triclinic V$_9$O$_{17}$ [#2] by PBEsol → D(E) averaged from about 0.4 eV below to about 0.4 eV above E$_F$ 0.543 states/eV per atom, spin polarisation near the Fermi level 71.41 %, maximum local spin moment 1.063 μB